DFT results

orthorhombic Pca2_1 ZrO₂ doped with Ge on 3.12% of the cation sites, with uncompensated vacancies on 3.12% of the O sites, stress-free, one quasi-random Zr31GeO62 cell by r2SCAN+rVV10 → ECN of Ge 1.8, d_mean(Ge), bond length 2.018 Å, ECN of Zr 6.5, d_mean(Zr), bond length 2.139 Å, ECN of O 3.3, d_mean(O), bond length 2.137 Å
tetragonal (P42/nmc) ZrO₂ with Ge on 6.25% of the cation sites, the dopants occupying adjacent cation planes in turn, normal to the c axis of the polar phase, stress-free, Zr30Ge2O64 cell by r2SCAN+rVV10 → ECN of Ge 4.0, d_mean(Ge), bond length 1.789 Å, ECN of Zr 6.7, d_mean(Zr), bond length 2.151 Å, ECN of O 3.1, d_mean(O), bond length 2.108 Å